At the r2SCAN ΔSCF on r2SCAN+rVV10 geometries level, a surface Hf atom (bonded to 4 O, and to 5 C of the adsorbate; 0.7 Å below the adsorbate-free surface's top heavy atom) beside intact adsorbed Ru(EtCp)2 on clean monoclinic HfO2(001) surface (at a coverage of 0.95/nm²) (remark: its lab check passed, but had no case like this; the surface is metastable, as it has a lower form; partly dissociated, with a bond stretched by over 18%; its calibration, in a metal, may not carry over; a bond of the surface opens; less sure for a transition metal in a compound) shows a Hf 4f7/2 core ionization energy (relative to the vacuum level of the surface with no adsorbate, calibrated using one experimental peak) of 21.85 eV.